Calculated properties

## MgY3Ir2RhZn2 [#38]
PBEsol+DMFT results
long-time d-shell moment in the paramagnet (maximum over sites): 0.014 μB
maximum instantaneous local moment of a d shell: 1.020 μB
quasiparticle mass enhancement factor m*/mb: 1.007